Q: What does r²SCAN give for the Sc₄SiS₂(130) surface [Cmc2₁]?
A: The workfunction is 3.42 eV.

Task: estimate the r2SCAN+rVV10 result for CaCu₂O₄ [I4₁/a].
Answer: formation energy from the elements -1.55 eV atom⁻¹

Task: estimate the r²SCAN result for Ag₆AuIn [P6̄m2].
Answer: magnetic moment per atom 0.00 μB per atom

Task: estimate the the RPA on formation and cohesion (on r2SCAN's orbitals) result for rock-salt yttrium monoselenide.
Answer: RPA atomization energy per atom 5.32 eV atom⁻¹ and RPA-calculated E_form -2.00 eV atom⁻¹

Task: estimate the r²SCAN result for the BaAl₄S₇(011) surface [Pmn2₁] (remark: may be polar).
Answer: surface energy per unit area 0.63 J/m^2

Task: estimate the r2SCAN+rVV10 result for the MoGa₂(131) surface [Cmcm].
Answer: workfunction 4.50 eV

Task: estimate the HSE06 result for ordered Sn₀.₅Ge₀.₅Se [Pmc2₁].
Answer: calculated bandgap energy 1.13 eV

Task: estimate the r²SCAN result for Mg₂BN₂Br [R3̄m].
Answer: shear modulus of elasticity 36 GPa and Young's modulus (Y) 93 GPa